First-principles data

[r2SCAN meta-GGA] HfMnPdRh (space group F-43m): density = 11.38 g/cm³, mean distance to the nearest neighbour = 2.758 Å, lattice constant a = 6.369 Å, mean distance from the Pd site to its 8 nearest neighbours = 2.758 Å
[BEEF-vdW] Cr1 Mo2 W1 (space group No. 216), -2.25% biaxial strain parallel to (001), zero out-of-plane strain: energy relative to the unstrained cell = 32.41 meV/atom, mean in-plane stress, positive in tension = -15.81 GPa